First-principles data

Formula, Case, Functional, Remark, Rise of the Al(OH) (at 120.03 fs) [Å], Rise of the Al(OH) (at 150.03 fs) [Å], Rise of the Al(OH) (at 181.53 fs) [Å]
AlN(0001) fully capped at the top Al atoms by OH (three in four) and H2O (one in four), "recoil ejection of Al(OH) from the surface, single 12.62 eV recoil event, entire Al(OH) fragment knocked perpendicularly away from the surface, initially held by 3 Al–N bonds with its Al atom 2.28 Å lower than the highest atom, lateral cell area 1.00 nm², 0 K", r²SCAN molecular dynamics, "may be off, as the trajectory didn't conserve energy well", 3.52, 4.00, 4.52